Simulation summary

CaAl₂As₂ (R3̄m); r²SCAN; volume per atom 23.3 Å³/atom